Computed values

| Formula | Symmetry | Functional | Bulk modulus [GPa] |
|---|---|---|---|
| tetragonal HfCuSiP | P4/nmm | PBEsol | 157 |